DFT results

## orthorhombic AsAuTe [Pca2_1, orthorhombic], 2D sheet, 1 monolayer
HSE06+D3 results
electron affinity (EA): 3.97 eV

## rhombohedral Bi2O4Sr [R-3m, rhombohedral], 2D sheet, 1 monolayer
HSE06+D3 results
electron affinity (EA): 1.12 eV

## (110) orthorhombic BiCaIO2 surface [Cmcm, orthorhombic], 15.7-Å-thick slab
r2SCAN+rVV10 results
electron affinity (EA): 2.03 eV

## (11-20) rhombohedral FrI2K surface [R-3m, rhombohedral], 13.0-Å-thick slab
DFT (PBEsol) results
electron affinity (EA): 1.90 eV

## (001) monoclinic La2O6SnSr surface [P2_1/c, monoclinic], 12.0-Å-thick slab
DFT (LDA) results
electron affinity (EA): 3.43 eV

## (11-20) hexagonal OSrTeZn surface [P6_3mc, hexagonal], 10.4-Å-thick slab
HISS results
electron affinity (EA): 1.89 eV

## (100) tetragonal Ca2CuFeO3Se surface [P4/nmm, tetragonal], 7.6-Å-thick slab
hybrid DFT (HSE06) results
remark: doubtful
electron affinity (EA): 3.18 eV

## (010) orthorhombic Ga3NP2 surface [Imm2, orthorhombic], 16.4-Å-thick slab
r2SCAN+rVV10 results
electron affinity (EA): 4.80 eV

## (010) monoclinic CdMgSSe surface [Cm, monoclinic], 4.2-Å-thick slab
DFT (r2SCAN) results
electron affinity (EA): 3.34 eV

## ZrSnS4 [P21/m], sheet, 2 layers
HSE06+D3 results
electron affinity (EA): 5.14 eV

## scheelite-type KTcO4 [I41/a], (001) surface, 12.6 Å film
DFT (LDA) results
electron affinity (EA): 4.34 eV

## (100) tetragonal Cd4SeTe4Zn surface [I-4m2, tetragonal], 6.7-Å-thick slab
DFT (r2SCAN) results
electron affinity (EA): 3.81 eV

## (010) monoclinic CdMgSeTe surface [Cc, monoclinic], 13.2-Å-thick slab
DFT (r2SCAN) results
electron affinity (EA): 3.68 eV

## (11-20) rhombohedral KScSe2 surface [R3m, rhombohedral], 13.8-Å-thick slab
DFT (PBEsol) results
electron affinity (EA): 2.96 eV

## (11-20) trigonal Cl6CsInMn surface [P312, trigonal], 13.1-Å-thick slab
DFT (PBEsol) results
electron affinity (EA): 4.22 eV

## (100) orthorhombic MgSiSr surface [Pnma, orthorhombic], 15.5-Å-thick slab
DFT (r2SCAN) results
electron affinity (EA): 4.13 eV